First-principles data

fluorinated wurtzite ZnO(10-10) with 11.9 F per nm², surface Zn atom (bonded to 2 O and 2 F, and to O of the adsorbate; 2.6 Å below the adsorbate-free surface's top heavy atom) beside reacted hexafluoroacetylacetone (enol) (split into C5HF6O2 (on Zn) and H (on O)), adsorbed at a surface density of 0.75 × 10¹⁴ per cm² by r²SCAN ΔSCF on r²SCAN+rVV10 geometries (remark: its lab check passed, but had no case like this; the surface is metastable, as it has a lower form; other products may be lower) => core-level Zn 2p3/2 binding-energy shift (relative to the substrate's own line) 0.76 eV, initial-state part of the Zn 2p3/2 shift (relative to the substrate's own line) 0.22 eV, final-state (screening) part of the Zn 2p3/2 shift (relative to the substrate's own line) 0.54 eV